coincidence interface of Cu(111) with W(110), 10:8 coincidence cell, rotation angle 5.3°, W strained by -0.3% and -2.3%
functional: r2SCAN meta-GGA
remark: an idealized interface
lowest formation energy of an interfacial Cu vacancy (against bulk Cu): 0.94 eV
lowest formation energy of an interfacial Cu interstitial (against bulk Cu): 2.78 eV